First-principles data

HSE06 predicts that MgHgSe2 [P-4m2] has a theoretical band gap E$_{g}$ of 1.49 eV.
HSE06 gives tetragonal Pb$_{5}$SSe$_{3}$Te [I4mm, #107] ([001] axis strained uniaxially by -0.75%) a lowest q = 0 optical phonon frequency ν$_{opt}$ (minus sign if imaginary) of -63.89 cm^-1.
PBEsol gives monoclinic intermetallic Co$_{2}$NiSn$_{3}$ [C2/m, #12] (remark: without LO-TO splitting) a highest-frequency Γ mode without LO–TO splitting of 272 cm^-1.
LDA predicts that tetragonal calcium magnesium hydride (CaMg$_{2}$H$_{6}$) [P4/mmm, #123] (+0.8% biaxial strain parallel to (110)) has a static dielectric constant of 12.7.
LDA predicts that monoclinic intermetallic Pt$_{8}$NiAg [P2/m, #10] (remark: doubtful: it includes the strain energy of another functional's geometry) has an enthalpy of formation of 0.02 eV atom⁻¹.
r²SCAN gives tetragonal rubidium thallium bromide (Rb$_{4}$TlBr$_{5}$) [I4, #79] an enthalpy of formation of -1.88 eV atom⁻¹.
r2SCAN+rVV10 predicts that orthorhombic MoSSe [Pmn2$_{1}$, #31] has a lowest q = 0 optical phonon frequency ν$_{opt}$ (minus sign if imaginary) of 23.30 cm^-1.
r²SCAN gives trigonal In$_{6}$N$_{3}$PAs$_{2}$ [P31m, #157] (at 6 GPa) a unit-cell parameter a of 6.555 Å, a c lattice constant of 6.390 Å, a density of 6.368 g/cm3, an avg. NN distance r$_{NN}$ of 2.250 Å, a minimum distance from N to its nearest neighbors of 2.139 Å and a maximum first-shell N–neighbour separation r$_{max}$ of 2.252 Å.
PBEsol gives monoclinic Li$_{2}$In$_{2}$SeS$_{3}$ [C2, #5] a hole conductivity effective mass (directional harmonic mean) of 0.546 mₑ, a G$_{VRH}$ of 15.49 GPa, a polycrystalline Young's modulus (Hill) of 40.90 GPa, a max. Γ phonon freq. (computed cell) of 375.2 cm^-1, a ν (Hill average) of 0.320 and a longitudinal sound velocity v$_{l}$ (polycrystalline) of 3.951 km/s.
r²SCAN gives BaMg2ZnGa [I4mm] a phonon-limited in-plane resistivity ρ$_{ab}$ at 300 K of 36.40 uOhm cm, a phonon-limited resistivity along the c axis at 300 K of 18.90 uOhm cm, an electron-phonon mass enhancement parameter λ of 0.407 and a 300 K electron mean free path of 7.166 nm.
r²SCAN gives monoclinic La$_{4}$Ti$_{4}$SiGeO$_{18}$ [Cm, #8] a max. Γ phonon freq. (computed cell) of 1028 cm^-1.
r²SCAN gives rhombohedral intermetallic Ir$_{3}$Au [R$\bar{3}$m, #166] a lowest q = 0 optical phonon frequency ν$_{opt}$ (minus sign if imaginary) of 58.25 cm^-1.
HSE06+BSE gives monoclinic ditantalum pentoxide (Ta$_{2}$O$_{5}$) [C2/m, #12] (+1% biaxial strain parallel to (100)) an E$_{b}$ (lowest direct exciton) of 0.725 eV, a lowest bright exciton energy of 3.596 eV and a n$_{BSE}$(589 nm) of 2.164. When unstrained Ta2O5 (phase not stated) is measured, the refractive index is 2.28 (at 400 nm).
r²SCAN predicts that tetragonal lanthanum nitride (La$_{2}$N) [P4/mmm, #123] has a volume per atom of 24.2 A^3/atom.
HISS+SOC gives orthorhombic intermetallic Cu$_{3}$Ni$_{3}$Sn$_{2}$ [Fmmm, #69] (+3% biaxial strain parallel to (100)) (remark: doubtful: it relaxed to a cell whose proportions differ from the given one's by over 8%) a DOS within ~0.2 eV of E$_{F}$ of 0.343 states/eV per atom, a strain energy of 4.994 meV per atom and a mean in-plane stress (negative in compression) of 2.137 GPa.
AM05 predicts that Au4Pb4Bi3Sb [P-43m] has a mixing enthalpy with respect to F$\bar{4}$3m AuPbSb and F$\bar{4}$3m AuPbBi of -0.216 meV per atom.
HSE06 predicts that monoclinic intermetallic CaZnIn [C2/m, #12] has a volume per atom of 24.3 A^3/atom.
MACE-MPA-0+D3(BJ) (machine-learned potential) predicts that monoclinic cesium iodide (CsI$_{2}$) [C2/m, #12] (under +2.25% shear between [010] and [100]) has a strain energy of 0.161 meV per atom and a shear stress of 0.043 GPa.
optB86b-vdW gives tetragonal tantalum niobium selenide (TaNbSe) [P4/nmm, #129] a theoretical band gap E$_{g}$ of 0.00 eV.
r2SCAN+rVV10 gives monoclinic tantalum boride (TaB$_{3}$) [C2/m, #12] a theoretical band gap E$_{g}$ of 0.00 eV.
PBEsol gives orthorhombic niobium molybdenum nitride (NbMoN) [Pmn2$_{1}$, #31] a DOS within ~0.2 eV of E$_{F}$ of 0.659 states/eV per atom, a G$_{VRH}$ of 138.0 GPa, a polycrystalline Young's modulus (Hill) of 357.9 GPa, a free-carrier plasma energy averaged over all directions of 5.169 eV, an orientationally averaged ρλ figure of merit of 8.526 10⁻¹⁶ Ω m² and a ν (Hill average) of 0.297.
PET-MAD-S 1.6 (machine-learned potential) predicts that trigonal Sn$_{2}$SiC [P3m1, #156] has an enthalpy of formation of 0.50 eV atom⁻¹.
PBEsol gives orthorhombic Ta$_{4}$ZrNbW$_{2}$Co$_{4}$ [Amm2, #38] (remark: without LO-TO splitting) a highest-frequency Γ mode without LO–TO splitting of 336 cm^-1.
r²SCAN predicts that monoclinic molybdenum platinum germanide (MoPtGe) [P2$_{1}$/m, #11] (remark: without LO-TO splitting) has a highest-frequency Γ mode without LO–TO splitting of 252 cm^-1.
rVV10 predicts that SnNI [P4/nmm] (on the lattice of CeNI) has a lowest q = 0 optical phonon frequency ν$_{opt}$ (minus sign if imaginary) of -53.64 cm^-1.
LDA gives orthorhombic platinum silicide (PtSi$_{2}$) [Pnnm, #58] an enthalpy of formation of -0.48 eV atom⁻¹.
PBEsol predicts that orthorhombic intermetallic ScCu$_{4}$Ga [Cmmm, #65] (in the YCu$_{4}$Ga lattice) has a DOS within ~0.2 eV of E$_{F}$ of 0.544 states/eV per atom, a free-carrier plasma energy averaged over all directions of 5.873 eV and an orientationally averaged ρλ figure of merit of 9.076 10⁻¹⁶ Ω m².
PBEsol predicts that trigonal strontium nitride hydride (Sr$_{2}$NH) [P$\bar{3}$m1, #164] has a volume per atom of 19.0 A^3/atom.
PBEsol+SOC gives orthorhombic Cu$_{2}$MnTiS$_{2}$Se$_{2}$ [Fmm2, #42] (remark: not the ground state) a maximum local spin moment of 4.169 μB and a maximum absolute m$_{orb}$ over all atomic sites of 0.010 μB.
GAM predicts that orthorhombic InAlPSb [P222$_{1}$, #17] has an enthalpy of formation of 0.16 eV atom⁻¹.
r²SCAN predicts that monoclinic K$_{2}$CdBr$_{3}$Cl [Cm, #8] has a volume per atom of 31.4 A^3/atom.
RPA@r2SCAN predicts that PbSc2SnO6 [R3] has an enthalpy of formation of -2.68 eV atom⁻¹.